DFT results

[rev-vdW-DF2] SrGa2 (space group P6/mmm), -4.5% uniaxial strain along [1-100]: lowest optical phonon frequency at Γ (imaginary shown as negative) = 61.58 cm⁻¹
[SevenNet-l3i5 (machine-learned potential)] Al2 F9 Ga1 (space group P4/mmm, #123): lowest optical phonon frequency at Γ (imaginary shown as negative) = 84.46 cm⁻¹